First-principles data

| Crystal | Theory | Remark | Shortest adatom–Rh bond length at the global-minimum site [angstrom] | z_ad − z_top(clean) at the lowest-energy site [angstrom] | Bader partial charge at the energetically preferred site [e] | Adatom spin moment magnitude (Hirshfeld) at the preferred adsorption site [Bohr magnetons] |
|---|---|---|---|---|---|---|
| one W atom coadsorbed with 0.25 monolayer of O on Rh(111) | DFT (PBEsol) | a lower site may have been missed; the adatom is metastable, as it's lower once it enters or rearranges the surface; the added element's arrangement is assumed | 2.27 | 0.42 | 0.84 | 0.00 |